DFT results

Task: estimate the r2SCAN+rVV10 with independent particles and HSE06's gap result for Rb2PtCl4F2 (I4/mmm).
Answer: ε_∞ (IPA) 3.26, Abbe number 22.2, difference in optical absorption threshold between polarizations 0.47 eV and α at λ = 589 nm 0.00 per μm

Task: estimate the r2SCAN with independent particles and HSE06's gap result for K2Te3 (potassium tritelluride) (C2/c) (gap: HSE06, wavelength: 589, thickness: 500).
Answer: ε_∞ (IPA) 7.87

Q: What does r2SCAN with independent particles and LDA's gap give for CaIn2S4 (calcium indium sulfide) (P-3m1) (gap: own, wavelength: 589, thickness: 500)?
A: The ε_∞ (IPA) is 6.38.

Task: estimate the r2SCAN+rVV10 with independent particles and HSE06's gap result for Ba2GaSbS5 (Pnma).
Answer: ε_∞ (IPA) 5.82, Abbe number 10.9, difference in optical absorption threshold between polarizations 0.04 eV, theoretical maximum solar cell efficiency for a film 500 nm thick 3.0 % and α at λ = 589 nm 0.00 per μm

Q: What does an independent-particle absorption spectrum (r2SCAN, shifted to HSE06's gap) give for zinc-blende boron phosphide?
A: The ε_∞ (IPA) is 8.02, the long-wavelength birefringence in the independent-particle approximation is 0.000, the zero-frequency IPA refractive index n(0) is 2.83, the difference in optical absorption threshold between polarizations is 0.00 eV and the computed energy of the absorption threshold above the fundamental gap is 2.38 eV.
In experiments on BP (F-43m), the electronic permittivity is 8.2 (zinc-blende) and the refractive index is 3.25 (at 589 nm).

Task: estimate the an independent-particle absorption spectrum (r2SCAN+D4, shifted to HSE06's gap) result for LaTeCl (P4/nmm).
Answer: ε_∞ (IPA) 7.40, long-wavelength birefringence in the independent-particle approximation 0.166, zero-frequency IPA refractive index n(0) 2.72 and computed energy of the absorption threshold above the fundamental gap 0.58 eV

Q: What does an independent-particle absorption spectrum (r2SCAN+D4, shifted to HSE06's gap) give for Si4OCl4 (P2/m)?
A: The ε_∞ (IPA) is 3.96, the long-wavelength birefringence in the independent-particle approximation is 0.284, the zero-frequency IPA refractive index n(0) is 1.99 and the computed energy of the absorption threshold above the fundamental gap is 0.28 eV.

Task: estimate the r2SCAN with independent particles and HSE06's gap result for CsTl(NO3)2 (Pmm2) (gap: HSE06, wavelength: 589, thickness: 500).
Answer: ε_∞ (IPA) 2.92

Q: What does r2SCAN+rVV10 with independent particles and HSE06's gap give for Li2Sn2Te3 (lithium tin telluride) (R-3m)?
A: The ε_∞ (IPA) is 15.98, the difference in optical absorption threshold between polarizations is 0.09 eV, the theoretical maximum solar cell efficiency for a film 30 nm thick is 14.3 % and the α at λ = 589 nm is 34.30 per μm.

Task: estimate the r2SCAN+rVV10 with independent particles and HSE06's gap result for K2S2 (P-62m).
Answer: ε_∞ (IPA) 3.21, Abbe number 22.7, difference in optical absorption threshold between polarizations 0.06 eV, theoretical maximum solar cell efficiency for a film 500 nm thick 1.7 % and α at λ = 589 nm 0.00 per μm

Task: estimate the r2SCAN+rVV10 with independent particles and r2SCAN+rVV10's gap result for K2CuP (potassium copper phosphide) (Cmcm) (gap: own, wavelength: 589, thickness: 500).
Answer: ε_∞ (IPA) 6.68

Task: estimate the r2SCAN+rVV10 with independent particles and r2SCAN+rVV10's gap result for ZnIn2Te4 (I-42m).
Answer: ε_∞ (IPA) 9.28 and difference in optical absorption threshold between polarizations 0.31 eV

Q: What does an independent-particle absorption spectrum (r2SCAN+rVV10, shifted to HSE06's gap) give for RbNaSe2 (P63/mmc)?
A: The ε_∞ (IPA) is 3.80, the long-wavelength birefringence in the independent-particle approximation is 0.337, the zero-frequency IPA refractive index n(0) is 1.95, the difference in optical absorption threshold between polarizations is 0.49 eV and the computed energy of the absorption threshold above the fundamental gap is 0.03 eV.

Q: What does r2SCAN with independent particles and HSE06's gap give for Ba7Be2O6Te3 (R-3m)?
A: The ε_∞ (IPA) is 4.24, the Abbe number is 12.9, the difference in optical absorption threshold between polarizations is 0.01 eV and the α at λ = 589 nm is 0.00 per μm.

Task: estimate the r2SCAN with independent particles and vdW-DF-cx's gap result for BaHgOTe (Cmc21).
Answer: ε_∞ (IPA) 7.92 and difference in optical absorption threshold between polarizations 0.63 eV

Q: What does r2SCAN+rVV10 with independent particles and G0W0's gap give for the Li-V-Rh-Ga compound LiVRhGa (F-43m) (gap: G0W0, wavelength: 589, thickness: 500)?
A: The ε_∞ (IPA) is 32.16.